CsNI (space group C2/m) by r2SCAN+rVV10 → electron density of states mass 5.5 m_e, effective density of conduction states at 300 K 3.2e+20 per cm³, distance to the next conduction band 0.04 eV, hole mass 2.3 m_e, hole density of states mass 6.5 m_e, effective density of valence states at 300 K 4.1e+20 per cm³
CsKCuBr4 (space group P21/m) by r2SCAN+rVV10 → electron density of states mass 2.1 m_e, effective density of conduction states at 300 K 7.9e+19 per cm³, distance to the next conduction band of its spin 0.01 eV, hole mass 1.3 m_e, hole density of states mass 3.0 m_e, effective density of valence states at 300 K 1.3e+20 per cm³
monoclinic Sr2NiV11O22 (space group Pm, No. 6) by r2SCAN+U → electron density of states mass 6.1 m_e, effective density of conduction states at 300 K 3.8e+20 per cm³, distance to the next conduction band of its spin 0.01 eV, distance to the conduction bottom of the other spin 0.65 eV, hole mass 5.4 m_e, hole density of states mass 6.0 m_e
tetragonal zinc fluoroberyllate (ZnBeF4) (space group I-4, No. 82) by r2SCAN → electron density of states mass 0.72 m_e, effective density of conduction states at 300 K 1.5e+19 per cm³, hole mass 17 m_e, hole density of states mass 26 m_e, effective density of valence states at 300 K 3.3e+21 per cm³, distance to the next valence band 0.06 eV